Computed values

| compound | space group | system | theory | E_form of a 5 nm particle from MLFF-relaxed slabs not re-relaxed in DFT [eV per atom] |
|---|---|---|---|---|
| cubic ordered GaSb0.75As0.25 | P-43m, No. 215 | - | r2SCAN+rVV10, with faces that a learned potential relaxed and DFT didn't | -0.082 |
| monoclinic Mn2NbS6 | C2/m, No. 12 | - | r2SCAN+rVV10, with faces that a learned potential relaxed and DFT didn't | -0.832 |
| tetragonal ordered Ge0.25Si0.75 | P-4m2, No. 115 | face: (0 0 1) | r2SCAN, with faces that a learned potential relaxed and DFT didn't | 0.267 |
| Sr3CaIr2O9 | P21/c | face: (1 0 0) | r2SCAN, with faces that a learned potential relaxed and DFT didn't | -2.049 |